Simulation summary

| Compound | Symmetry | Method | Remark | ΔE_mix vs. I4/mmm Au4Cu3In and I4/mmm Au4Cu3Ga [meV per atom] |
|---|---|---|---|---|
| Au8Cu6InGa | Cmmm | r²SCAN | doubtful: the cell and its end members may not have kept one structure | -1.861 |